Calculated properties

1. Al(C2H5)Cl adsorbed on Al/Ni-terminated NiAl(110): rev-vdW-DF2 d(Al_ads–Ni_surf), shortest 2.47 Å, minimum Al(ads)-Al(surf) bond distance 2.84 Å, d(Cl_ads–Al_surf), shortest 2.51 Å, length of the Al–C bond in the adsorbed state 1.97 Å, length of the longest C-H bond within the adsorbed species 1.11 Å, d_C–C of the adsorbed species 1.53 Å